1. a-InGaO (In:Ga = 2:1), O atom (bonded to 2 In and 2 Ga at 1.99 to 2.20 Å), defect-free, quenched sample 4: LAK on r2SCAN geometries (remark: such values missed their lab check; a learned potential made the glass) C_Q(¹⁷O) -2.59 MHz
2. β-Si3N4(0001) surface with 6.0 NH2 and 6.0 NH groups per nm², C atom (in a molecule with no bond to the surface; bonded to 3 H and C; one of 2 alike) of intact adsorbed Ru(EtCp)2, coverage 0.67 per nm²: PBEsol ΔSCF on r2SCAN+rVV10 geometries (remark: not checked against measurements) core-level C 1s binding-energy shift (relative to C bonded to 3 H and C in gaseous Ru(EtCp)2) -1.19 eV
3. the gas-phase ligand exchange WOF4 + TiCl4 → WOClF3 + TiCl3F: r2SCAN-D4//ωB97X-D3(BJ) (remark: not checked against measurements) heat of reaction ΔH at 298 K 1.1 kJ/mol
4. monoclinic ZrO2, selenium substitutional on oxygen, charge +3, spin 1/2, on the O site with 3 Zr at a mean 2.09 Å, about C1 symmetry, nucleus: O with 1 Se at 2.04 Å and 3 Zr at 2.15 to 2.35 Å, 2.04 Å from the atom with the most spin: r2SCAN on HSE06 geometries (remark: this charge is never the stable one) ¹⁷O quadrupolar coupling constant CQ -5.12 MHz, site spin magnetisation (Voronoi-cell integration) 0.108 electrons
5. NbC (Fm-3m), Li migration by the vacancy mechanism, on Nb's site, paired with a vacancy of Nb: PBEsol on r2SCAN geometries (remark: not checked against measurements; the ideal crystal is unstable in this method; activation energies built on it missed their lab check) migration energy for three-dimensional diffusion 4.58 eV, highest saddle-point energy for solute jumps, relative to the most stable solute–vacancy pair 1.88 eV
6. wurtzite GaN (P63mc), Ge on Ga's site next to Li on Ga's site, charge 0, spin 1/2, about Cs symmetry, nucleus: Ga with 4 N at 1.93 to 1.96 Å, 1.94 Å from the atom with the most spin, mean of 2 alike: DD-PBE0 on HSE06 geometries ⁶⁹Ga quadrupole coupling constant 15.3 MHz, site spin magnetisation (Voronoi-cell integration) -0.005 electrons
7. a-InZnO (In:Zn = 1:3), Zn atom (bonded to 4 O; 2.90 Å from the defect) at interstitial H (charge -1; as a hydroxyl; nearest metals Zn at 2.4 Å, Zn at 2.9 Å, In at 2.9 Å, Zn at 2.9 Å and In at 3.0 Å): DFT-r2SCAN (remark: not checked against measurements; a learned potential made the glass; it may ionize in a larger cell; metals trap two of the electrons, and in HSE06 such forms are almost never as stable as charge +1; includes a lasting rearrangement of the glass; without the cell's charged background, about 0.2 eV higher per unit of positive charge; with the core hole its sign may differ) Zn 1s binding energy shift in the initial-state approximation, relative to the Zn mean in the pristine film 0.16 eV, initial-state Zn 1s core-level shift (CLS) from the same atom's binding energy in the pristine structure 0.24 eV
8. amorphous Al2O3 with 7.2 F per nm², C atom (bonded to 2 H, C and Ga; one of 2 alike) of intact adsorbed GaEt3, coverage 0.90 per nm²: HSE06 ΔSCF on r2SCAN+rVV10 geometries (remark: its lab check passed, but had no case like this; one small patch, and a learned potential made the glass; the surface is metastable, as it has a lower form; a bond of the surface opens) C 1s core-level binding energy (CLBE, from the surface's pre-adsorption vacuum level, aligned to one measured peak) 289.93 eV
9. alpha-quartz SiO2 (P3221), Zr on Si's site next to interstitial Cu, charge +2, spin 1/2, about C1 symmetry, nucleus: Zr with 4 O at 1.88 to 2.06 Å, part of the defect, 3.0 Å from the atom with the most spin: r2SCAN on HSE06 geometries (remark: hardly checked against measurements for such a metal; the isotropic part lacks core polarization; in a test radical the isotropic part was over 25% off the all-electron value) ⁹¹Zr anisotropic hyperfine coupling constant b (A∥ = a + 2b) -0.60 MHz
10. (100)-oriented Si0.5Ge0.5 in the 2×1 dimer reconstruction with one chemisorbed Cl at every dimer atom, surface Cl atom (bonded to Ge, and to Ga of the adsorbate; 0.2 Å above the adsorbate-free surface's top heavy atom) beside reacted GaMe3 (split into C2H6ClGa (with Cl from the slab, on Cl) and CH3 (on Ge)), coverage 0.82 per nm²: r2SCAN ΔSCF on r2SCAN+rVV10 geometries (remark: its lab check passed, but had no case like this; one random arrangement of the alloy; other products may be lower) Cl 2p3/2 core-level binding energy (CLBE, from the surface's pre-adsorption vacuum level, aligned to one measured peak) 204.78 eV
11. (001) facet of SnF4, reaction Sn(SCH3)4* → Sn vacancy + Sn(SCH3)4(g) at a top Sn atom (originally bonded to 6 F), 1.65 nm² cell: HSE06-D3(BJ)//r2SCAN+rVV10 (remark: not checked against measurements; a state may be metastable) ΔE_des of the etch product 3.60 eV
12. InGaZnO4 (R3m) with I on 1.56% of the O sites (7.7×10²⁰ cm⁻³), crystal with Ga and Zn in separate layers, periodic array of neutral dopants, site beside 1 Ga and 3 Zn, at the undoped r2SCAN lattice, no spin-orbit coupling: DFT-r2SCAN (remark: the same calculation in HSE06 missed its lab check) Burstein–Moss shift of the undoped host at the same electron concentration in the rigid-band approximation 1.005 eV, optical effective mass m*_opt from rigidly filling the undoped host's conduction band with as many electrons 0.391 m0, unscreened Drude plasma frequency of the pure host with equivalent rigid-band electron doping 1.64 eV